| formula | symmetry | case | functional | remark | energy of formation [eV] |
|---|---|---|---|---|---|
| Ba₂CuN₂ | No. 139 | neutral B interstitial defect (Bᵢ), 25-atom supercell, referenced to the pure elements | vdW-DF3-opt1 | doubtful: it includes the strain energy of another functional's geometry | -2.5 |
| In7Te | Fm-3m | neutral N interstitial, 32-atom cell, Te-rich | r²SCAN+SOC | doubtful: it includes the strain energy of another functional's geometry | 1.3 |
| Nb3WSi2C6 | P3m1 | neutral Si vacancy (site 1 of 2), 36-atom cell, from the pure elements | DFT-HSE06 | doubtful: it includes the strain energy of another functional's geometry | 4.1 |
| Y₄Pd₃Cu | No. 25 | neutral Pd antisite on the Cu site (Pd_Cu), 32-atom supercell, referenced to the pure elements | DFT (LDA) | doubtful: it includes the strain energy of another functional's geometry | -1.5 |
| Ga₂Al₂N₃As | No. 1 | neutral vacancy on the Ga sublattice (V_Ga) (site 3 of 4), 32-atom supercell, referenced to the pure elements | r²SCAN+SOC | doubtful: it includes the strain energy of another functional's geometry | 0.3 |
| Cs₃RbS₂ | No. 115 | neutral vacancy on the S sublattice (V_S), 24-atom supercell, referenced to the pure elements | DFT-r2SCAN | - | 4.2 |
| Au₃Cu₇Ga₄ | No. 2 | neutral Au antisite on the Ga site (Au_Ga) (next to 4 Au and 6 Cu), 28-atom supercell, referenced to the pure elements | SG4 | doubtful: it includes the strain energy of another functional's geometry | 0.3 |
| TaRuSi | No. 62 | neutral vacancy on the Si sublattice (V_Si), 24-atom supercell, referenced to the pure elements | DFT-r2SCAN | - | 3.9 |
| FeCoGaSi | No. 216 | neutral vacancy on the Ga sublattice (V_Ga), 32-atom supercell, referenced to the pure elements | DFT-r2SCAN | - | 0.4 |
| La₂Zn₂In₃ | No. 11 | neutral vacancy on the La sublattice (V_La) (12-fold site), 28-atom supercell, referenced to the pure elements | r²SCAN+SOC | doubtful: it includes the strain energy of another functional's geometry | 3.7 |
| WMo | No. 129 | neutral vacancy on the W sublattice (V_W) (site 1 of 2), 32-atom simulation cell, W-rich chemical potentials | PET-MAD-S 1.6 (machine-learned potential) | - | 3.1 |
| CsRu₂As₂ | No. 139 | neutral O interstitial defect (Oᵢ), 25-atom supercell, referenced to the pure elements | DFT-r2SCAN | - | -2.2 |
| CsKZn₂As₂ | No. 164 | neutral vacancy on the Zn sublattice (V_Zn), 24-atom supercell, referenced to the pure elements | r²SCAN+SOC | doubtful: it includes the strain energy of another functional's geometry | 2.0 |
| YCuS₂ | No. 14 | neutral H interstitial defect (Hᵢ), 32-atom supercell, referenced to the pure elements | PET-OMat-S (machine-learned potential) | - | 1.1 |
| FrSrF3 | Pm-3m | neutral Fr vacancy, 35-atom cell, from the pure elements | DFT-r2SCAN | - | 6.8 |
| Ga9NAs8 | P31m | neutral As vacancy (site 1 of 3), 36-atom cell, from the pure elements | r²SCAN+D3(BJ) | doubtful: it includes the strain energy of another functional's geometry | 3.3 |